[HSE06 ΔSCF on r2SCAN+rVV10 geometries] clean m-HfO2(001), O atom (bonded to H and O; donating an H bond to O) of intact adsorbed H2O2, coverage 0.95 × 10¹⁴ cm⁻² (remark: its lab check passed, but had no case like this; the surface is metastable, as it has a lower form; at best metastable, as a reacted form is lower; a bond of the surface opens; less sure, as electrons probably drifted into a level that the hole pulls down): O 1s BE (vs. E_vac of the adsorbate-free surface, one-point calibration to experiment) = 539.53 eV, E_B(O 1s) − E_B(substrate O 1s) = 3.49 eV
[HSE06 ΔSCF on r2SCAN+rVV10 geometries] hydroxylated alpha-phase Al2O3 (0001) with 15.3 × 10¹⁴ bridging OH groups per cm², surface O atom (bonded to H and 2 Al, and to Ta of the adsorbate; donating 2 H bonds to O; level with the adsorbate-free surface's top heavy atom) beside the adsorbed product of the step O-H* + O-TaCl4* → (O)2TaCl3* + HCl (earlier: TaCl5 binds at O-H and loses Cl as HCl), coverage 0.73 × 10¹⁴ cm⁻² (remark: its lab check passed, but had no case like this; the product may have lower forms): O 1s BE (vs. E_vac of the adsorbate-free surface, one-point calibration to experiment) = 536.18 eV, E_B(O 1s) − E_B(substrate O 1s) = 2.03 eV